First-principles data

Task: estimate the r²SCAN result for the (101) surface of Zn8NiTa15N32 (C2) (no spin).
Answer: surface formation energy 1.6 J m-2